Calculated properties

Our DFT code (PBE) predicts that the Pt(111) surface under +2% strain at 140 °C and 100 Pa (remark: counted from water less hydrogen) has an O adsorbate energy of 1.04 eV. an optimally tuned hybrid with spin-orbit coupling gives Pb₂PdCl₆ (No. 12) a computed energy band gap of 3.5 eV. Our DFT code (r²SCAN) gives 4H-SiC, doped with 10^18.4 cm⁻³ Al, grown at 1875 °C with anion share 1 and 10^−3.5 bar of hydrogen (remark: hydrogen from H2 or its compound with the anion, whichever gives it the lower chemical potential) a log10 of the p-type carrier density in 1/cm³ of 17.75, an acceptor ionization energy of 0.160 eV, a log₁₀ of the charge carried by compensating defects in e per cm³ of 12.41 and a μ − μ_sat of -1.47 eV. r²SCAN+rVV10 gives the (001) surface of Hf2Bi (C2/m) an E_surf of 0.6 J m⁻². r²SCAN+rVV10 gives a (311)-oriented Zr₂ReTc surface (No. 225) (alternative slab cut) a work function φ of 3.6 eV. r²SCAN+rVV10 gives a (111)-oriented AcIn surface (No. 221) an E_surf of 0.9 J m⁻². r²SCAN+rVV10 predicts that CrB-type ThRu has a magnetic moment of 0.0 Bohr magnetons per atom. r²SCAN predicts that Mg₂NiRh₂Sn₄ (No. 164) has a computed energy band gap of 0.0 eV. HSE06 level and multiphonon plus radiative capture, with detailed balance gives the Li–O complex in Al₃Ga₃₃N₃₆ a DLTS T_max of 432 K. r²SCAN predicts that SiO(SO₄) (No. 15) has a magnetic moment of 0.0 Bohr magnetons per atom. VASP (PBEsol, Makov-Payne) predicts that threefold vacancy beside Y in ZrO2 at Δμ(O) = −3.9 eV (remark: Fermi level 2 eV below the conduction edge) has an E^f of 0.625 eV. r²SCAN predicts that a (0001)-oriented LaAl₂Si₂ surface (No. 164) has a work function φ of 4.3 eV. VASP (PBE-MBD) gives SiH2BrI an E_lattice of 46.3 kJ/mol and a molar volume (V_M) of 74.0 cm³/mol. PBE gives a (001)-oriented C11b MoSi₂ surface an E_surf of 2.3 J m⁻². PBE predicts that AlB2-type ZrB2 (P6/mmm) has a magnetic moment of 0.0 Bohr magnetons per atom. r²SCAN+rVV10, against HSE06's band edges gives interstitial H in K3Cu3Nb2Se8 (C2/c) a depth of the deepest CTL from the closest band edge of 1.17 eV, a donor level below the CBM of 1.17 eV and an acceptor ionization energy ΔE_A from the valence band edge of 1.25 eV. r²SCAN+rVV10 gives Cs₂TiS₃ (No. 63) a V/N of 31 A^3/atom. a search for surface states (r²SCAN) gives RbPbSnTe₂Cl (No. 31) a computed total in-gap energy width of surface states of 0.00 eV, a computed extent of occupied surface states into the band gap of 0.00 eV and a computed in-gap extent of unoccupied surface states below the bulk CBM of 0.00 eV. r²SCAN+rVV10 gives a (011)-oriented K₂Pt(NO₂)₃Cl₃ surface (No. 11) a semilocal EA of 3.84 eV and an ionization potential (semilocal DFT) of 6.95 eV. a learned potential, which relaxed it where DFT didn't gives LiSb₃O₈ (No. 65) a V (MLIP-relaxed) of 10.96 A^3/atom, a MLIP formation energy of the MLIP-relaxed structure of -1.736 eV atom⁻¹ and an energy above hull after MLIP-only relaxation of 20 meV/atom. r²SCAN gives Mn₃AlC (No. 221) a ΔE_f of -0.2 eV atom⁻¹. r²SCAN gives the (201) surface of LaPd2Si (Pnma) a work function φ of 3.6 eV. r²SCAN predicts that a (202̄1)-oriented Ta₆C₂N surface (No. 162) has an E_surf of 3.3 J m⁻². r²SCAN+rVV10 gives a (001)-oriented LuSbTe surface (No. 129) an E_surf of 0.6 J m⁻².